Computed values

non-crystalline HfO₂ with 6.7 surface OH groups per square nanometer, reaction O-H* + Hf(NMe2)4 → O-Hf(NMe2)3* + HNMe2 (Hf(NMe2)4 = tetrakis(dimethylamido)hafnium) at a full inhibitor layer of methoxytrimethylsilane (bound by SiMe3(OMe) + H* → SiC3H9* + CH4O; 2.5 per nm²), supercell area 1.19 nm², p_gas = 10 Pa
functional: transition-state theory on r2SCAN+rVV10
remark: not checked against measurements; a surface atom is drawn up, over an unknown barrier; one patch of a glass that a learned potential made; the top may be a constrained point on the way into the layer; with estimated vibrations
log10 of the net turnover frequency in s⁻¹ at 150 °C, neglecting competing reactions: -14.3
log10 of the net turnover frequency in s⁻¹ at 250 °C, neglecting competing reactions: -12.6
log10 of the net turnover frequency in s⁻¹ at 350 °C, neglecting competing reactions: -11.4

β-phase Si₃N₄(0001) at coverages of 6.0 NH₂ nm⁻² and 6.0 NH nm⁻², reaction N-H* + SiH2(NHtBu)2 → N-SiH(NHtBu)2* + H2 (first ligand exchange), simulation cell of area 1.50 nm²
functional: transition-state theory on HSE06-D3(BJ)//r2SCAN+rVV10
remark: r2SCAN+rVV10 missed its lab check on barriers; a higher saddle may lie on the way
base-10 logarithm of the forward reaction rate constant (s⁻¹) from the adsorbed complex at 100 °C: -4.3
base-10 logarithm of the forward reaction rate constant (s⁻¹) from the adsorbed complex at 200 °C: -0.8
base-10 logarithm of the forward reaction rate constant (s⁻¹) from the adsorbed complex at 300 °C: 1.4
base-10 logarithm of the forward reaction rate constant (s⁻¹) from the adsorbed complex at 400 °C: 3.0

pristine ruthenium (0001) substrate, C atom (in C11H13Hf; bonded to H, 2 C and Hf, and to Ru of the surface; one of 2 alike) of reacted HfCp2Me2 (split into C11H13Hf (on Ru) and CH3 (on Ru)), coverage 0.99 × 10¹⁴ cm⁻²
functional: r2SCAN on r2SCAN+rVV10 geometries
remark: other products may be lower
initial-state Bader charge of C (no core hole): -0.29 e
Bader charge on C in the core-hole state, including the charge of the hole: -1.28 e
ΔN_Bader of the adsorbate (core-hole state minus ground state, overestimates charge transfer): 0.78
peak-to-peak variation of the initial-state carbon 1s shift among like atoms: 0.06 eV

an O vacancy in a stack of amorphous HfO2 between TaN(001) electrodes, 5.7 Å from the electrode's outer plane at interface 1, in the amorphous HfO2, at a site bonded to 4 Hf, 8.0×10¹³ per cm²
functional: LAK
remark: one site in one model; not checked against measurements
E_f(E_F,electrode) relative to molecular O₂: 6.08 eV
O scavenging energy, site to electrode interstitial (negative if favorable): 4.97 eV
energy change on transferring O from this site to a pre-existing N vacancy in the gate metal (negative if favorable): 4.69 eV
ΔE(O: this site → nearer interface), negative if favorable: 0.81 eV

wurtzite AlN co-doped with Ca (16.7% of cation sites) and Ge (16.7% of cation sites), cell and ions relaxed to zero stress, single Al₃₂Ca₈Ge₈N₄₈ SQS cell
functional: r2SCAN+rVV10
remark: this method missed its lab check
piezoelectric coupling coefficient k_t^2: 4.7 %

reaction cyclo[CH(SiCl2)CHCHCHCH]* → (Cp)* + SiCl2* on Ni/Si-terminated NiSi(010) (axes b < a < c)
functional: harmonic transition-state theory on rev-vdW-DF2
remark: this method missed its lab check on barriers
decadic logarithm of the forward rate coefficient in s⁻¹ at 200 °C: 3.1
decadic logarithm of the forward rate coefficient in s⁻¹ at 300 °C: 4.8
decadic logarithm of the forward rate coefficient in s⁻¹ at 400 °C: 6.0
300 °C reverse rate constant per site at unit coverages, log10(k/s⁻¹): 3.4

Ga in place of Zr at the 180° domain wall on (010) in polar orthorhombic (Pca21) ZrO2, with the tetragonal pattern reversed and the polar layers in register, which is locally Pbca, charge -1, defect at (0, 0, 0) of the non-polar parent's cell, one defect per 54 Å² of wall, wall moving with oxygen crossing the cation plane
functional: r2SCAN on r2SCAN+rVV10 geometries
remark: not checked against measurements; uncorrected for its images' field, which can attract the wall
domain-wall step barrier through the defect, easier direction: 0.624 eV
energy barrier for the domain wall to step through the defect in the harder direction: 0.826 eV
ΔE_barrier for the DW to pass the defect, overall, easier direction: 0.902 eV
overall barrier to wall passage through the defect, higher-barrier direction: 0.905 eV

F on O's site in amorphous InGaZnO4 of low density (5.53 g/cm³), at an O site originally bonded to Zn at 1.96 Å, In at 2.05 Å, In at 2.07 Å, Fermi level at the conduction band minimum, against ½F2 and ½O2
functional: HSE06 (relaxed in HSE06)
remark: a learned potential made the glass; not checked against measurements; one site in one model; the ion has left its site, so it's more like an interstitial near a neutral vacancy
formation energy at charge -1: -0.71 eV

uncharged aqueous species [Cu(C₃H₆NO₂)(H₂O)], T-shaped, singlet, ligand bound by 1 amine N and 1 carboxyl O; ligand, in any protonation state: β-alaninate
functional: B3LYP-D4/C-PCM with no outer waters
highest harmonic vibrational frequency: 3820 cm-1

electron attachment to an isolated CuCl(PF₃) molecule with dissociation into neutral CuCl and the PF₃⁻ anion
functional: ωB97M-V//ωB97X-D3(BJ)
remark: not checked against measurements
thermochemical threshold E_th(0 K): 1.81 eV

the reaction Ti(N(CH3)2)2Cl2* + Al(CH3)3* → Ti(N(CH3)2)2Cl* + Al(CH3)3Cl* on Al-terminated γ-TiAl(110)
functional: harmonic transition-state theory on optB88-vdW//rev-vdW-DF2
remark: the same calculation in rev-vdW-DF2 missed its lab check on barriers; the saddle is only one stage's, and another may be higher; DFT didn't follow the whole path
log10(k_f/s⁻¹) at 200 °C, per site at unit coverages: 7.4
log10(k_f/s⁻¹) at 300 °C, per site at unit coverages: 8.7
log10(k_f/s⁻¹) at 400 °C, per site at unit coverages: 9.5
300 °C reverse rate constant per site at unit coverages, log10(k/s⁻¹): 9.6

non-crystalline In–Ga–Zn oxide with [In]:[Ga]:[Zn] = 2:3:1, O atom (bonded to 1 In and 3 Ga; 2.61 Å from the defect) at an O vacancy holding one H (charge -1; as H on metal; the missing O was bonded to 1 In and 2 Ga; nearest metals Ga at 1.8 Å, Ga at 1.8 Å, In at 2.1 Å, Ga at 3.6 Å and Ga at 3.6 Å)
functional: r²SCAN
remark: not checked against measurements; a learned potential made the glass; it may ionize in a larger cell; metals trap two of the electrons, and in HSE06 such forms are almost never as stable as charge +1; without the cell's charged background, about 0.2 eV higher per unit of positive charge; with the core hole its sign may differ
O 1s binding energy shift without final-state effects, relative to the O average in the defect-free film: 0.60 eV
change in the atom's initial-state O 1s binding energy on introducing the defect: 0.13 eV